First-principles data

CoNi2Al4 (R-3m); DFT (r2SCAN) (remark: metallic, and in good metals electrons carry most of the heat); bulk over shear modulus: 1.42; longitudinal sound speed: 7.59 km/s; transverse sound speed: 4.57 km/s; mean sound speed: 5.06 km/s; Debye temperature: 643 K; minimum lattice thermal conductivity: 1.7 W/(m K)
ZnCoTi(PO4)3 (R3c); r2SCAN+U; bulk over shear modulus: 2.81; longitudinal sound speed: 7.83 km/s; transverse sound speed: 3.85 km/s; mean sound speed: 4.32 km/s; Debye temperature: 563 K; minimum lattice thermal conductivity: 1.7 W/(m K)
D019 Mg0.75Cd0.25; DFT (r2SCAN) (remark: metallic, and in good metals electrons carry most of the heat); bulk over shear modulus: 1.78; longitudinal sound speed: 4.71 km/s; transverse sound speed: 2.67 km/s; mean sound speed: 2.97 km/s; Debye temperature: 319 K; minimum lattice thermal conductivity: 0.73 W/(m K) [measured: Debye temperature = 290 K (calorimetric, low-temperature limit)]
C19H16N2OS (P1); r2SCAN+rVV10; bulk over shear modulus: 2.78; longitudinal sound speed: 3.52 km/s; transverse sound speed: 1.73 km/s; mean sound speed: 1.94 km/s; Debye temperature: 273 K; minimum lattice thermal conductivity: 0.86 W/(m K)
Mg2RhBi (P4/mmm); DFT (r2SCAN) (remark: metallic, and in good metals electrons carry most of the heat); bulk over shear modulus: 3.52; longitudinal sound speed: 3.41 km/s; transverse sound speed: 1.55 km/s; mean sound speed: 1.75 km/s; Debye temperature: 190 K; minimum lattice thermal conductivity: 0.48 W/(m K)
V12CrSn3 (Pmmm); DFT (r2SCAN) (remark: metallic, and in good metals electrons carry most of the heat); bulk over shear modulus: 1.90; longitudinal sound speed: 5.50 km/s; transverse sound speed: 3.06 km/s; mean sound speed: 3.41 km/s; Debye temperature: 414 K; minimum lattice thermal conductivity: 1.1 W/(m K)
Sc3NiZn8 (R3m); DFT (r2SCAN) (remark: metallic, and in good metals electrons carry most of the heat); bulk over shear modulus: 1.79; longitudinal sound speed: 5.08 km/s; transverse sound speed: 2.87 km/s; mean sound speed: 3.20 km/s; Debye temperature: 381 K; minimum lattice thermal conductivity: 0.97 W/(m K)
TaV2W3 (P4/mmm); DFT (r2SCAN) (remark: metallic, and in good metals electrons carry most of the heat); bulk over shear modulus: 4.23; longitudinal sound speed: 4.72 km/s; transverse sound speed: 2.00 km/s; mean sound speed: 2.26 km/s; Debye temperature: 272 K; minimum lattice thermal conductivity: 0.79 W/(m K)